Compound	Space group	Case	Functional	Result
stannite Cu2ZnSiTe4	I-42m	Hg substituting for Cu, 10% Hg	vdW-DF-C09	calculated gap between the highest occupied and lowest unoccupied levels 0.000 eV
Ti3Te4	C2/m, No. 12	-	DFT-r2SCAN	separation of the closest pair of atoms 2.706 angstrom
GaRh2V	P4/mmm, No. 123	-	DFT-PBEsol	elastic tensor component C13 187.8 GPa; elastic tensor component C33 314.2 GPa; elastic tensor component C44 130.0 GPa; Poisson's ratio νH in the Hill approximation 0.302; vL (polycrystal) 6.092 km/s; transverse sound velocity vt of the polycrystalline aggregate 3.247 km/s
β-TiAl2O5	-	chromium atom occupying an aluminum lattice site, 25% Cr doping	DFT-r2SCAN	net spin magnetization integrated over the cell 3 μB; largest on-site spin moment 2.465 μB
InSbSTe2	Pm, No. 6	-	PET-MAD-S 1.6+D3(BJ) (machine-learned potential)	compression modulus 33 GPa
AlCdZnAgS4	I-4, No. 82	-	r2SCAN-L	mixing enthalpy with respect to I-42m AgZn2AlS4 and I-42m AgCd2AlS4 -3.551 meV atom⁻¹
NbS	P3m1, No. 156	nickel atom occupying a niobium lattice site, 1 out of 18	DFT-PBEsol	substitution energy E_sub 0.95 eV
NaMoO2	P-1	neutral Na vacancy (site 1 of 2), 32-atom cell	DFT-PBEsol	DOS within ~0.4 eV of EF 0.173 states/eV per atom
(100) Ga2RuCa surface	Pnma, No. 62	film thickness 11.0 Å	DFT-HSE06	calculated Eg 0.00 eV
BeMgSe2	I-42d, No. 122	iodine atom occupying a selenium lattice site, 1 out of 16	DFT-PBEsol	calculated largest eigenvalue gap in the neighborhood of the Fermi level 2.409 eV; calculated gap between the highest occupied and lowest unoccupied levels 0.000 eV
Ga3Mo	P4_2/mnm, No. 136	zinc atom occupying a gallium lattice site (3-fold site), 1 out of 24	DFT-HSE06	calculated largest eigenvalue gap in the neighborhood of the Fermi level 0.296 eV; calculated gap between the highest occupied and lowest unoccupied levels 0.000 eV
(11-20) AlPt2Y surface	R-3m, No. 166	film thickness 4.3 Å	DFT-PBEsol	specific surface energy 1.56 J/m^2